Within HISS, Hf on In's site near the interface of amorphous HfO2 on amorphous In2O3 (3.0 Å into the amorphous In2O3 from interface 1) (remark: one site in one model; shallow levels aren't counted; includes a wider rearrangement of the stack) is found to have a thermodynamically stable charge state with E_F at the valence band maximum of amorphous In2O3 of 3 e and a q at E_F = E_CBM of amorphous In2O3 of 1 e.